Computed values

## NiB8 (space group P-1, triclinic)
DFT (r2SCAN) results
remark: the magnetic order is undecided
magnetic moment per atom: 0.01 Bohr magnetons per atom

## BaAlRhO4 (space group P2/c, monoclinic)
DFT (r2SCAN) results
magnetic moment per atom: 0.00 Bohr magnetons per atom

## LaCoInO5 (space group C2/c, monoclinic)
r²SCAN+U results
magnetic moment per atom: 0.00 Bohr magnetons per atom

## CrP2N5 (space group P21/c, monoclinic)
HSE06+D3 results
magnetic moment per atom: 0.00 Bohr magnetons per atom

## MnFe2Ir (space group P4/mmm, tetragonal)
DFT (r2SCAN) results
magnetic moment per atom: 0.46 Bohr magnetons per atom

## YFe2OsB2 (space group R-3m, rhombohedral)
DFT (r2SCAN) results
magnetic moment per atom: 0.00 Bohr magnetons per atom

## LaBiSnS5 (space group Pbam, orthorhombic)
r²SCAN+rVV10 results
magnetic moment per atom: 0.00 Bohr magnetons per atom

## Ni2MoSe5 (space group P-3, trigonal)
r²SCAN+rVV10 results
magnetic moment per atom: 0.05 Bohr magnetons per atom

## Gd2Ni2O5 (space group P4/mmm, tetragonal)
r²SCAN+U results
magnetic moment per atom: 0.00 Bohr magnetons per atom

## Ba3Ni2O5 (space group C2, monoclinic)
r²SCAN+U results
magnetic moment per atom: 0.00 Bohr magnetons per atom

## LaAuSb2 (space group P4/nmm, tetragonal)
r²SCAN+rVV10 results
magnetic moment per atom: 0.00 Bohr magnetons per atom

## HfTi3O5 (space group Cm, monoclinic)
r²SCAN+U results
magnetic moment per atom: 0.00 Bohr magnetons per atom

## Y2Mg2O5 (space group P21/m, monoclinic)
DFT (r2SCAN) results
magnetic moment per atom: 0.00 Bohr magnetons per atom

## FeSiO4 (space group C2/c, monoclinic)
r²SCAN+U results
magnetic moment per atom: 0.67 Bohr magnetons per atom

## ZnNi3O4 (space group Cmmm)
r²SCAN+U results
magnetic moment per atom: 0.25 Bohr magnetons per atom

## ScSiO3 (space group C2/m, monoclinic)
DFT (r2SCAN) results
magnetic moment per atom: 0.00 Bohr magnetons per atom